{"compound": "indium gold antimonide (InAu2Sb3)", "space_group": "No. 156", "method": "PBE", "enthalpy of formation [eV per atom]": 0.1}
{"compound": "Hf5C2N3", "space_group": "I4/mmm", "system": "+1.2% uniaxial strain along [001]", "method": "PET-OMat-S (machine-learned potential)", "total energy per atom referenced to zero strain [meV per atom]": 2.292, "uniaxial stress σ (positive in tension) [GPa]": 5.020}
{"compound": "SnSb2Se2Te2", "space_group": "No. 160", "method": "rev-vdW-DF2", "enthalpy of formation [eV per atom]": -0.2}
{"compound": "CdZn3SO3", "space_group": "No. 6", "system": "(001) in-plane biaxial strain of +0.75%", "method": "PBEsol", "minimum optical phonon frequency ω_min at the Γ point (imaginary modes negative) [cm^-1]": 41.13}
{"compound": "ordered ZnS0.875Se0.125", "space_group": "No. 156", "method": "PBEsol", "a [Å]": 3.811, "lattice parameter c [Å]": 24.93, "mass per unit volume [g cm⁻³]": 4.376, "average distance from each atom to its closest neighbor [Å]": 2.326}
{"compound": "hafnium niobium oxide (HfNbO4)", "space_group": "No. 115", "method": "revTPSS", "average DOS within approximately ±0.2 eV of the Fermi level [states/eV per atom]": 0.652}
{"compound": "ScZrH4", "space_group": "R-3m", "method": "PBEsol", "mass per unit volume [g cm⁻³]": 4.373, "average distance from each atom to its closest neighbor [Å]": 2.050, "a [Å]": 3.350, "lattice parameter c [Å]": 16.43, "mean distance d_avg of the 8 nearest atoms from the Zr site [Å]": 2.053}
{"compound": "gallium phosphide", "space_group": "No. 166", "system": "(0001) in-plane biaxial strain of +2.4%", "method": "PBE", "computed bandgap energy [eV]": 0.8, "measured": "unstrained GaP (zinc-blende, F-43m): band gap = 2.3 eV (indirect)"}